Simulation summary

third transition state in the aqueous oxidation of the Ge-Si bond of Ge(SiH3)3-SiH3 (a cluster model of SiGe) by H2O2 with NH3, 3 further explicit waters, etchant at 1 mol/L, its parts already together, multistep oxidation; at this point: Ge-O forms and O-O breaks; B3LYP-D4/C-PCM; d(Ge–Si) for the bond to the leaving group: 5.271 angstrom; magnitude of the imaginary vibrational frequency: 336 1/cm; bond-forming Ge–O distance: 2.894 angstrom; bond angle between the attacking and departing groups: 14 °
second intermediate in the aqueous oxidation of the Ge-Si bond of Ge(OH)3-SiH3 (a cluster model of SiGe) by H2O2 with NH3, 3 further explicit waters, etchant at 1 mol/L, its parts already together, multistep oxidation; at this point: with the bond broken and nothing in its place; B3LYP-D4/C-PCM; d(Ge–Si) for the bond to the leaving group: 4.597 angstrom
the first intermediate in the aqueous oxidation of the Ge-Si bond of Ge(OH)2-Si on an edge of a ten-atom cage cut from silicon and capped with H, as on a (100) face, with Si elsewhere (a cluster model of SiGe) by H2O2, 3 further explicit waters, etchant at 1 mol/L, multistep oxidation; at this point: with the bond whole; B3LYP-D4/C-PCM; d(Ge–Si) for the bond to the leaving group: 2.746 angstrom
the first intermediate in the aqueous oxidation of the Ge-Si bond of Ge(OH)3-SiH3 (a cluster model of SiGe) by H2O2 with HCl, 3 further explicit waters, etchant at 1 mol/L, its parts already together, multistep oxidation; at this point: with the bond broken and nothing in its place; B3LYP-D4/C-PCM; d(Ge–Si) for the bond to the leaving group: 4.595 angstrom
first transition state in the aqueous cleavage of the Ge-Si bond of Ge(SiH3)3-SiH3 (a cluster model of SiGe) by F⁻ with NH4⁺, 3 further explicit waters, etchant at 1 mol/L, its parts already together, direct path with no adduct; at this point: Ge-F forms, Ge-O forms and Ge-Si breaks; B3LYP-D4/C-PCM; d(Ge–Si) for the bond to the leaving group: 3.798 angstrom; magnitude of the imaginary vibrational frequency: 63 1/cm